DFT results

VF4 (P21/c) by optB86b-vdW -> net magnetic moment μ 0.20 μB/atom
intermetallic Ru₃Al (Fm3̄m) by DFT (LDA) -> net magnetic moment μ 0.00 μB/atom